{"compound": "Pt2ZnAl (10-2) surface", "space_group": "P21, No. 4", "method": "r²SCAN+rVV10", "surface energy γ [J/m²]": 1.79}
{"compound": "Pt5Cu", "space_group": "I4/mmm", "system": "(118) surface", "method": "r2SCAN", "surface energy γ [J/m²]": 1.79}